Computed values

| crystal | symmetry | system | functional | remark | result |
|---|---|---|---|---|---|
| ordered NaCl₀.₈Br₀.₂ | R3̄m, rhombohedral | biaxial ε_∥ = -0.75%, (0001) plane | GGA-PBEsol | - | lowest optical phonon frequency at Γ (imaginary shown as negative) 46.25 1/cm; one-third of the trace of the high-frequency dielectric tensor 2.660; zero-frequency electronic refractive index (directional average) 1.631; extraordinary minus ordinary refractive index -0.004 |
| Al₉HfTaTi | Fmm2, orthorhombic | - | GGA-PBEsol | doubtful: it includes the strain energy of another functional's geometry | formation energy per atom -0.4 eV per atom |
| monoclinic RbTaO3 | C2/m | +2.4% uniaxial strain along [010] | GGA-PBEsol | - | strain energy E_s 3.611 meV/atom; tension-positive uniaxial stress 3.020 GPa |
| CrWO₆ | P4/mmm, tetragonal | - | GGA-PBE | - | formation energy per atom -1.6 eV per atom |